Computed values

compound  system  method  remark  Ir 4f7/2 BE (vs. E_F, one-point calibration to experiment) [eV]  binding energy offset of the iridium 4f7/2 photoemission peak from the substrate's own peak [eV]
bare Ir(111) slab  surface Ir atom (bonded to 9 Ir, and to Cl of the adsorbate; level with the adsorbate-free surface's top heavy atom; one of 4 alike) beside the adsorbed product of the step BCl3 → BCl2* + Cl*, θ = 0.98 nm⁻²  RPBE ΔSCF on r2SCAN+rVV10 geometries  its lab check passed, but had no case like this; the product may have lower forms  60.49  -0.32